First-principles data

| compound | system | theory | remark | log10(r$_{net}$ / s⁻¹) per site at 150 °C, competing reactions neglected | log10(r$_{net}$ / s⁻¹) per site at 250 °C, competing reactions neglected | log10(r$_{net}$ / s⁻¹) per site at 350 °C, competing reactions neglected | log10(r$_{net}$ / s⁻¹) per site at 450 °C, competing reactions neglected |
|---|---|---|---|---|---|---|---|
| methylated a-SiO$_2$ (SiOCH model) with 2.8 Si-CH$_3$ and 1.4 OH per nm² | reaction O-H* + Ru(PhEt)(Et-chd) → O-Ru(PhEt)(Et-chd·H)* (Ru(PhEt)(Et-chd) = (1-ethyl-1,4-cyclohexadiene)(ethylbenzene)ruthenium), 1.45 nm² periodic slab, gas held at 10 Pa | transition-state theory on ωB97M-V//r²SCAN+rVV10 | r2SCAN+rVV10 missed its lab check on sticking probabilities; a lower path may exist; one patch of a glass that a learned potential made; the product can fall back, so it assumes a further step that takes 1 s; the slab may have a lower form; with estimated vibrations | -10.0 | -11.1 | -12.0 | -12.5 |